First-principles data

With r2SCAN, we obtain for Al16Pd9Sr2 (Immm) (remark: metallic, and in good metals electrons carry most of the heat) a ratio of bulk to shear moduli (K/G) of 2.11, a longitudinal elastic wave velocity (v_l) of 5.62 km/s, a shear-wave speed c_s of 3.03 km/s, a Debye velocity of 3.38 km/s, a T_Debye of 391 K and a minimum lattice thermal conductivity of 0.98 W/mK.

With r2SCAN, we obtain for Nb2PtZn3 (P63/mmc) (remark: metallic, and in good metals electrons carry most of the heat) a ratio of bulk to shear moduli (K/G) of 2.04, a longitudinal elastic wave velocity (v_l) of 5.34 km/s, a shear-wave speed c_s of 2.91 km/s, a Debye velocity of 3.24 km/s, a T_Debye of 391 K and a minimum lattice thermal conductivity of 1.0 W/mK.

Calculations on NiCaP2O7 (P-1) with r2SCAN+U yield a ratio of bulk to shear moduli (K/G) of 2.28, a longitudinal elastic wave velocity (v_l) of 6.26 km/s, a shear-wave speed c_s of 3.29 km/s, a Debye velocity of 3.68 km/s, a T_Debye of 489 K and a minimum lattice thermal conductivity of 1.4 W/mK.

With r2SCAN, we obtain for LiNaB4O7 (Fdd2) a ratio of bulk to shear moduli (K/G) of 1.45, a longitudinal elastic wave velocity (v_l) of 7.05 km/s, a shear-wave speed c_s of 4.23 km/s, a Debye velocity of 4.68 km/s, a T_Debye of 665 K and a minimum lattice thermal conductivity of 2.0 W/mK.

With r2SCAN, we obtain for TaIrZnO6 (P42nm) a ratio of bulk to shear moduli (K/G) of 2.41, a longitudinal elastic wave velocity (v_l) of 6.09 km/s, a shear-wave speed c_s of 3.15 km/s, a Debye velocity of 3.52 km/s, a T_Debye of 470 K and a minimum lattice thermal conductivity of 1.4 W/mK.

With r2SCAN+rVV10, we obtain for La2BiTe (I41/amd) (remark: metallic, and in good metals electrons carry most of the heat) a ratio of bulk to shear moduli (K/G) of 1.88, a longitudinal elastic wave velocity (v_l) of 3.66 km/s, a shear-wave speed c_s of 2.04 km/s, a Debye velocity of 2.27 km/s, a T_Debye of 207 K and a minimum lattice thermal conductivity of 0.40 W/mK.

Calculations on Cs3SbS4·H2O (P21/c) with r2SCAN+rVV10 yield a ratio of bulk to shear moduli (K/G) of 2.02, a longitudinal elastic wave velocity (v_l) of 2.79 km/s, a shear-wave speed c_s of 1.52 km/s, a Debye velocity of 1.70 km/s, a T_Debye of 167 K and a minimum lattice thermal conductivity of 0.35 W/mK.

Calculations on Au4TiY (P4/mmm) with r2SCAN (remark: metallic, and in good metals electrons carry most of the heat) yield a ratio of bulk to shear moduli (K/G) of 3.27, a longitudinal elastic wave velocity (v_l) of 3.68 km/s, a shear-wave speed c_s of 1.71 km/s, a Debye velocity of 1.93 km/s, a T_Debye of 216 K and a minimum lattice thermal conductivity of 0.56 W/mK.